Computed values

With DFT (PBEsol), we obtain for Ru7Ni3 in Amm2 (+1.6% biaxial strain in the (100) plane) a DOS within ~0.2 eV of E_F of 1.209 states/eV per atom.
Calculations on Ba2LaTaO6 in R-3 (+3% biaxial strain in the (0001) plane) with PET-OMAD-S (machine-learned potential) yield a lowest optical phonon frequency at Γ (imaginary shown as negative) of 79.70 cm-1.
With DFT (PBE), we obtain for BaSrTi2O6 in P4/mmm, #123 an electron effective mass of 0.59 mₑ.
Calculations on Be in P6_3/mmc, #194 (under 4 GPa) with r2SCAN+rVV10 yield a DOS within ~0.2 eV of E_F of 0.054 states/eV per atom, an isotropically averaged Drude plasma energy of 5.992 eV, a bare in-plane plasma frequency ω_p,ab of 6.441 eV, a c-axis unscreened plasma energy of 4.974 eV, a ⟨ρλ⟩ (orientational average) of 18.64 10⁻¹⁶ Ω m² and a resistivity–mean free path product in the basal plane of 16.50 10⁻¹⁶ Ω m².